compound, symmetry, system, method, remark, A_iso(³¹P) [MHz], ³¹P anisotropic hyperfine coupling constant b (A∥ = a + 2b) [MHz]
ZB InP, -, "interstitial P, charge 0, spin 1/2, about Cs symmetry, nucleus: P with 4 In at 2.53 to 2.56 Å, 4.93 Å from the atom with the most spin, mean of 2 alike", DD-PBE0 on HSE06 geometries, the isotropic part lacks core polarization, 64.8, 9.64
cubic GaP, -, "interstitial Ga, charge 0, spin 1/2, about Cs symmetry, nucleus: P with 4 Ga at 2.30 to 2.38 Å, 2.3 Å from the atom with the most spin", PBEsol on HSE06 geometries, this charge is never the stable one; the state is in doubt; the isotropic part lacks core polarization; in a test radical the isotropic part was over 25% off the all-electron value, 120, 15.9
α-quartz SiO2, P3221, "F on O's site next to P on Si's site, charge -1, spin 1/2, about C1 symmetry, nucleus: P with 3 O at 1.62 to 1.74 Å and 1 Si at 2.47 Å, part of the defect and with the most spin", r2SCAN on HSE06 geometries, this charge is never the stable one; the isotropic part lacks core polarization, 824, 120
β-Si3N4, -, "defect pair of Si-site P and a N vacancy defect, charge +1, spin 1/2, on the N site with 3 Si at a mean 1.74 Å, about C1 symmetry, nucleus: P with 3 N at 1.68 Å, part of the defect and with the most spin", HSE, this charge is never the stable one; the isotropic part lacks core polarization, 1671, 113